Simulation summary

Task: estimate the SevenNet-0 (machine-learned potential) result for Ta2WSi6 [C222].
Answer: Voigt–Reuss–Hill shear modulus 64.56 GPa, E_Hill 174.4 GPa, Hill-averaged Poisson ratio 0.350, vL (polycrystal) 5.524 km/s, polycrystalline transverse sound velocity 2.650 km/s and Debye temperature from elastic constants 365.2 K

Task: estimate the PET-OMAD-S+D3(BJ) (machine-learned potential) result for Cd₂HgZn₃Se₃Te₃ [P31m, trigonal].
Answer: Voigt–Reuss–Hill shear modulus 14.67 GPa, E_Hill 40.21 GPa, highest zone-center phonon frequency of the computed cell 204.6 cm⁻¹, HgZnSeTe–CdZnSeTe mixing energy (P3m1 endmembers as reference) 0.173 meV/atom, Hill-averaged Poisson ratio 0.370 and vL (polycrystal) 3.355 km/s

Task: estimate the PET-MAD-S 1.6 (machine-learned potential) result for HfTi₄VN₆ [P3m1, trigonal].
Answer: Voigt–Reuss–Hill shear modulus 149.1 GPa, E_Hill 374.1 GPa, elastic stiffness c11 434.4 GPa, elastic stiffness c12 140.7 GPa, elastic stiffness c13 180.8 GPa and elastic stiffness c33 412.7 GPa

Task: estimate the PET-OMAD-S+D3(BJ) (machine-learned potential) result for In₄AlP₃As₂ [R3m, rhombohedral].
Answer: Voigt–Reuss–Hill shear modulus 29.51 GPa, E_Hill 77.27 GPa, elastic stiffness c11 113.7 GPa, elastic stiffness c12 47.20 GPa, elastic stiffness c13 40.72 GPa and elastic stiffness c33 123.4 GPa

Q: What does PET-OMat-S (machine-learned potential) give for HfWN₂ [P-6m2, hexagonal]?
A: The Voigt–Reuss–Hill shear modulus is 190.1 GPa, the E_Hill is 472.7 GPa, the elastic stiffness c11 is 561.0 GPa, the elastic stiffness c12 is 146.6 GPa, the elastic stiffness c13 is 185.6 GPa and the elastic stiffness c33 is 608.5 GPa.

Task: estimate the PET-OMAD-S (machine-learned potential) result for KNa₃ [Fm-3m, cubic].
Answer: Voigt–Reuss–Hill shear modulus 1.78 GPa, E_Hill 4.88 GPa, enthalpy of mixing ΔH_mix with respect to pure Im-3m potassium and Im-3m sodium 22.08 meV/atom and Hill-averaged Poisson ratio 0.371

Task: estimate the MACE-MPA-0+D3(BJ) (machine-learned potential) result for MgIn₆HfO₁₂ [C2, monoclinic].
Answer: Voigt–Reuss–Hill shear modulus 16.65 GPa, E_Hill 47.23 GPa, highest zone-center phonon frequency of the computed cell 706.9 cm⁻¹, Hill-averaged Poisson ratio 0.418, vL (polycrystal) 4.461 km/s and polycrystalline transverse sound velocity 1.672 km/s

Task: estimate the SevenNet-0 (machine-learned potential) result for CoPtAuCu [Pmm2].
Answer: Voigt–Reuss–Hill shear modulus 35.19 GPa, E_Hill 98.15 GPa, Hill-averaged Poisson ratio 0.395, vL (polycrystal) 3.690 km/s, polycrystalline transverse sound velocity 1.540 km/s and Debye temperature from elastic constants 213.2 K